Calculated properties

1. InSn3 (P63/mmc), (0001) slab, 10.9 Å film: HSE06 hybrid DFT vacuum work function 4.09 eV
2. Sc2InN3 (Cmcm), (001) slab, 9.1 Å film: TASK ionization energy 3.80 eV
3. Ni2SnSb (P-6m2), (11-20) slab, 5.9 Å film: OFR2 (remark: doubtful: it includes the strain energy of another functional's geometry) γ_surf 1.29 J m⁻²
4. Ru2PtCuAl2 (Cmmm): r2SCAN+D3(BJ)-ATM+SOC E_f -0.52 eV per atom
5. Zn3In2Se6 (R3), S substitutional on Se (SSe) (site 1 of 4), 1 in 18: PET-MAD-S 1.6+D3(BJ) (machine-learned potential) energy of substitution -0.25 eV
6. Y8As3Te4S (R-3m): DFT-LDA (remark: doubtful: it includes the strain energy of another functional's geometry) E_f -1.67 eV per atom
7. Cd4MnS4Se (I-4): PBEsol+DMFT long-time d-shell moment in the paramagnet (maximum over sites) 4.787 Bohr magnetons, max. d-shell μ_inst 4.809 Bohr magnetons
8. Zr4IrGa (I422), (100) slab, 16.5 Å film: optB88-vdW (remark: doubtful: it includes the strain energy of another functional's geometry) γ_surf 2.05 J m⁻²
9. MgLiCuSiSTe3 (P1): r2SCAN meta-GGA Debye temperature from elastic wave velocities 238.6 K
10. ScHfN2 (R-3m): HSE06 hybrid DFT DOS within ~0.4 eV of E_F 0.175 states/eV per atom
11. HfNi5 (F-43m): DFT-LDA calculated electronic band gap 0.00 eV
12. Y3Pd2Sn3 (P-62m): MACE-MPA-0 (machine-learned potential) modulus of rigidity (Hill average) 23.74 GPa, E_VRH 63.94 GPa, elastic modulus C11 105.8 GPa, elastic modulus C12 51.88 GPa, elastic modulus C13 63.55 GPa, elastic modulus C33 70.21 GPa
13. Ga (Cmcm), (010) surface, 16.0 Å film: DFT (PBEsol) DOS within ~0.2 eV of E_F 0.382 states/eV per atom
14. D88 Zr5Si3: r2SCAN meta-GGA DOS within ~0.4 eV of E_F 0.466 states/eV per atom
15. CeFe4As12 (Im-3), neutral N interstitial, 34-atom cell, from the pure elements: MACE-MPA-0 (machine-learned potential) formation enthalpy 1.94 eV
16. K3PdH5 (P4/mbm), Sr substitutional on K (SrK) (10-fold site), 1 in 12: r2SCAN meta-GGA (remark: doubtful: the moment doesn't fit the electron count, so bands are partly filled on this k-mesh) net spin magnetization integrated over the cell 0.591 Bohr magnetons, maximum site-projected spin moment 0.026 Bohr magnetons
17. Cu2SnTe3 (Imm2), (010) slab, 6.4 Å film: DFT-LDA calculated electronic band gap 0.00 eV
18. Ni3C (R-3c), Re substitutional on Ni (ReNi), 1 in 24: DFT (PBEsol) energy of substitution 0.81 eV
19. Ca2Co3O8 (C2/m), Cl substituting for O (site 1 of 3), 1 in 16: HSE06 hybrid DFT (remark: doubtful: the cells may be in different spin or electronic states, so their differences needn't come from the stated change) DOS within ~0.4 eV of E_F 0.001 states/eV per atom, maximum site-projected spin moment 0.957 Bohr magnetons
20. Ca4In3 (R-3): PET-OMat-S (machine-learned potential) lowest optical phonon frequency at Γ (imaginary shown as negative) 38.10 cm-1
21. Mg2BiN (R-3m), (11-20) slab, 4.9 Å film: HSE06 hybrid DFT (remark: doubtful) DOS within ~0.2 eV of E_F 0.134 states/eV per atom
22. CaScGa (P4/nmm), neutral N interstitial, 24-atom cell, from the pure elements: HSE06 hybrid DFT (remark: doubtful: it includes the strain energy of another functional's geometry) formation enthalpy -1.32 eV
23. Pd8AuSn2 (P-1), In substitutional on Sn (InSn), 1 in 6: r2SCAN meta-GGA a 4.115 Å, unit-cell parameter b 6.477 Å, length of lattice vector c 7.342 Å, average distance from the dopant site to its 12 nearest neighbors 2.858 Å, relative change in volume per atom -0.166 %
24. YbOCl (C2/m): rev-vdW-DF2 a 6.403 Å, unit-cell parameter b 3.697 Å, length of lattice vector c 9.455 Å, D_calc 6.839 g cm⁻³, avg. NN distance r_NN 2.385 Å, avg. distance from Yb to its 4 NNs 2.214 Å
25. ScHf2Zn9 (C2/m), (100) slab, 12.5 Å film: r2SCAN meta-GGA avg. NN distance r_NN 2.591 Å, slab thickness between the outermost nuclei 11.15 Å, minimum nearest-neighbour distance 2.399 Å
26. Mo4S5SeTe2 (Pm): r2SCAN+D3(BJ) a 5.638 Å, unit-cell parameter b 3.274 Å, length of lattice vector c 13.05 Å
27. Zr5Fe4Rh (P4/mmm), (101) slab, 6.2 Å film: r2SCAN meta-GGA vacuum work function 3.74 eV
28. Sn2Ge5C (P1): MGGAC DOS within ~0.4 eV of E_F 0.034 states/eV per atom
29. Y6C2PS3 (C2/m), B substitutional on C (BC), 1 in 6: r2SCAN+rVV10 DOS within ~0.4 eV of E_F 0.153 states/eV per atom
30. HfNbMn2 (P4/mmm), W substitutional on Nb (WNb), 1 in 8: PET-OMat-S (machine-learned potential) energy of substitution 0.05 eV
31. MgSc2Sn2 (P4/mbm), neutral Mg monovacancy (VMg), 30-atom cell: WC DOS within ~0.4 eV of E_F 0.617 states/eV per atom
32. MgLaSn (P4/nmm), (100) slab, 13.8 Å film: r2SCAN+SOC vacuum work function 3.41 eV